Computed values

| formula | system | functional | remark | e²qQ/h for ⁶⁹Ga [MHz] |
|---|---|---|---|---|
| wurtzite gallium nitride | P-Mg pair (P_{N}–Mg_{Ga}), charge 0, spin 1/2, about C3v symmetry, nucleus: Ga with 3 N at 1.92 to 1.95 Å and 1 P at 2.23 Å, 2.23 Å from the atom with the most spin, mean of 3 alike | PBEsol on HSE06 geometries | the sign means little, as η is near 1 | 9.23 |